Simulation summary

Formula; Case; Theory; Remark; ΔE_seg from a substitutional site in bulk NiSi2 (negative = attractive) [eV]
arsenic substituting for silicon at the Σ5 (310)[001] symmetric tilt grain boundary in fluorite NiSi2; Si substitutional site, 1.1 Å off the boundary plane, 1 solute/0.92 nm²; DFT-r2SCAN; not checked against measurements; -0.51